Calculated properties

Mo₂VReS₈ [No. 187] / vdW-DF-C09 (remark: doubtful: it includes the strain energy of another functional's geometry) / formation energy: -1.02 eV/atom
YFe2O4 [C2] / PBE+U / formation energy: -2.48 eV/atom
YSc₂Al₂N₅ [No. 160] / DFT-LDA (remark: doubtful: it includes the strain energy of another functional's geometry) / formation energy: -1.90 eV/atom
CuAlNF [P3m1] / PET-MAD-S 1.6 (machine-learned potential) / formation energy: -1.50 eV/atom
KErH2 [P-3m1] / DFT (PBEsol) / formation energy: -0.23 eV/atom
pyrochlore Lu₂Zr₂O₇ [No. 227] / r2SCAN meta-GGA (remark: doubtful) / formation energy: -3.71 eV/atom
zirconium diiodide, atomically thin sheet / r2SCAN meta-GGA / formation energy: -1.19 eV/atom
molybdenum monosulfide [No. 194] / MACE-MPA-0 (machine-learned potential) / formation energy: -0.13 eV/atom